First-principles data

We ran r²SCAN on InGaZnO4:Sn (R3m, 11.1% substitution on the Ga site, [Sn] = 1.4×10²¹ cm⁻³) (Ga and Zn on separate crystal planes, periodically arranged neutral dopants, cell fixed to the undoped r2SCAN one, spin-orbit interaction omitted) (remark: not checked against measurements) and found that its height of the Fermi level above the conduction band bottom for rigid-band doping of the pure crystal to the same free-electron density is 1.338 eV and its DOS at the Fermi level in the rigid-band approximation (undoped host, same electron density) is 2.1e+21 per eV per cm³.
We ran ωB97M-V//r²SCAN+rVV10 with a CCSD(T) cluster correction on the reaction C2H2(g) → C2H2* (addition to dangling bonds; one C atom bonds to each site) at the two atoms of one dimer (bare Ge and bare Ge) on Si(001)-(2×1) with all other surface sites capped by H (surface cell area 2.36 nm²) (remark: r2SCAN+rVV10 missed its lab check on barriers) and found that its energy barrier measured from the adsorbed state is 0.42 eV, its apparent barrier referenced to separated reactants is -0.03 eV and its energy barrier of the reverse step is 2.10 eV.
When Ag in place of one Mo atom 2.4 Å below the Si-terminated Mo3Si(110) surface is calculated with rev-vdW-DF2, the height h of Ag above the top atoms of the bare surface is -2.36 Å, the off-site displacement of Ag is 0.06 Å, the shortest Ag–Si distance is 2.47 Å, the shortest Ag–Mo distance is 2.61 Å, the QTAIM charge of Ag is -0.45 e and the maximal displacement magnitude among host atoms is 0.26 Å.
We ran HSE06-D3(BJ)//r²SCAN+rVV10 with a ωB97M-V cluster correction on the etch step (*O)3Si(CF3) + H2O(g) → (*O)2Si(CF3)(OH) + *OH (H2O breaking the Si-O back bond) on α-cristobalite SiO2(101) with 4.9 single silanols per nm² (1.63 nm² cell) (remark: r2SCAN+rVV10 missed its lab check on barriers; a higher saddle may lie on the way) and found that its activation energy Ea with respect to the adsorbed reactant state is 1.55 eV, its ΔE‡ measured from the separated reactants is 1.02 eV and its Ea (reverse) is 0.99 eV.
When the reaction [C6H3N3]H* + RuO4 → [C6H3N3]ORuO2(OH)* at a full inhibitor layer of benzotriazole (bound by benzotriazole + NH2* → C6H4N3* + NH3; 3.4 per nm²), less one molecule per cell, on a-Si3N4 with an areal density of 4.3 per nm² for NH2 and 4.3 per nm² for NH (A = 1.16 nm², P = 10 Pa) is calculated with transition-state theory on optB88-vdW//r²SCAN+rVV10 (remark: not checked against measurements; its edge-sharing tetrahedra may be unusually reactive; one patch of a glass that a learned potential made; the slab has a lower form; with estimated vibrations), the log10(net TOF / s⁻¹) at 150 °C, without competing reactions is -3.6, the log10(net TOF / s⁻¹) at 250 °C, without competing reactions is -2.8 and the log10(net TOF / s⁻¹) at 350 °C, without competing reactions is -2.5.
We ran HSE06 on r²SCAN+rVV10 geometries on germanium-doped tetragonal-phase Hf0.5Zr0.5O2 (P42/nmc), doping level 6.25% of cation sites (coherent with the (001) plane of the polar phase at -3% biaxial strain, in its own most stable orientation, one SQS supercell (Hf15Zr15Ge2O64)) (remark: not checked against measurements; the tetragonal cell is distorted, and is tetragonal only on average) and found that its energy of the highest filled state with respect to the polar Pca2_1 film's, with the anions as the alignment reference is -0.13 eV and its conduction band minimum relative to that of the polar Pca21 film (aligned at the anions) is 0.37 eV.
When gaseous SiMeF3 (name: trifluoro(methyl)silane) is calculated with B2GP-PLYP-D3(BJ)//ωB97X-D3(BJ) (remark: not checked against measurements; the ion is at best metastable), the VDE of the anion is 1.55 eV.
We ran HSE06 ΔSCF on r²SCAN geometries on a nearest-neighbor N(S)–P(S) pair in 2H-molybdenum disulfide (#194) (2H polytype, at the measured lattice, charge 0, atom: N with 3 Mo at 2.00 Å and 1 P at 2.02 Å, part of the defect) (remark: such values missed their lab check) and found that its N 1s BE shift referenced to the nitrogen-on-sulfur defect with charge -1 is 2.28 eV.
When an O atom (bonded to 1 Ga and 2 Zn; to 1 Ga and 3 Zn without the defect; 3.06 Å from the defect) at interstitial H (charge -1; as H on metal; nearest metals Zn at 1.6 Å, In at 2.1 Å, Ga at 2.3 Å, Ga at 2.9 Å and Ga at 3.0 Å) in a-InGaZnO4 (cooling rate 270 K/ps) is calculated with LAK on r²SCAN geometries (remark: such values missed their lab check; a learned potential made the glass; usually not the lowest form at this charge), the NQCC C_Q for ¹⁷O is 4.99 MHz.
We ran B2GP-PLYP-D3(BJ)//ωB97X-D3(BJ) on the gas-phase dissociative electron attachment e⁻ + PhSH → Ph⁻ + SH (parent molecule: benzenethiol) (remark: not checked against measurements) and found that its thermochemical threshold Eth(0 K) is 2.64 eV.
When the reaction Hf-O + HBr → Hf-Br + H-O of one molecule with one Hf-O bond in amorphous HfO2 (at one 1.92 Å bond picked for a low transition state, with the attacked Hf bonded to 7 O, and the leaving O to 2 Hf at an angle of 113° to the bond) is calculated with PBE0-D3(BJ) on r²SCAN+rVV10 geometries (remark: the same calculation in r2SCAN+rVV10 missed its lab check on reaction energies; a learned potential made the glass; other bonds change too; the search is unsure in glasses with a metal; the molecule falls apart with no barrier; the attacked bond doesn't fully break), the reaction energy relative to the gas-phase molecule and the pristine glass (negative = exothermic) is -0.41 eV.
We ran one-shot HSE06 on r²SCAN+rVV10 orbitals and geometries on a free-standing (-111) film of 5 cation layers cut from monoclinic (P21/c) ZrO2 (with 4 × (O added as a peroxide) on each face per 44 Å² cell) (remark: this method missed its lab check; the k-mesh can miss a band edge) and found that its IP (bulk VBM, average of both sides) is 9.54 eV.
We ran r²SCAN on the Si atom adsorbed on the Si-terminated C49-TiSi2(021) surface (unreconstructed) (remark: not checked against measurements; another, rearranged cut of this plane is lower; this ideal face wouldn't be stable in equilibrium) and found that its attempt frequency ν0 (Vineyard) along [100] is 6.6 THz and its magnitude of the imaginary frequency at the saddle point, along [100] is 1.7 THz.
We ran harmonic transition-state theory on r²SCAN+rVV10//rev-vdW-DF2 on *CH2CCHC → *CH2CCC + *H on the Co/Si-terminated CoSi(100) facet (remark: the same calculation in rev-vdW-DF2 missed its lab check on barriers; the slab's lower magnetic state isn't used) and found that its log₁₀ of the forward rate constant kf (s⁻¹) at 200 °C is 2.4, its log₁₀ of the forward rate constant kf (s⁻¹) at 300 °C is 4.3, its log₁₀ of the forward rate constant kf (s⁻¹) at 400 °C is 5.6 and its log10 of the site-normalized backward rate constant in s⁻¹ at unit coverages, 300 °C is 8.2.
We ran r²SCAN+rVV10 on the band of the symmetric C-H stretch of CH3 bonded to N (3 modes per cell) at the reacting site after the step Si-H* + Hf(NEtMe)4 → Si-Hf(NEtMe)3* + HNEtMe on (2×1)-reconstructed Si(100) surface with each dimer atom capped by a single H (1.2 nm² supercell) (remark: the product may have lower forms) and found that its average length of the bonds undergoing the stretching vibration is 1.101 Å and its bond-parallel Cartesian force constant k∥ between the two bonded atoms is 27.6 eV/Å².
We ran CCSD(T)//ωB97X-D3(BJ) on gaseous MnCl3 (name: manganese trichloride) (remark: not checked against measurements; spin-contaminated) and found that its VDE of the anion is 5.54 eV.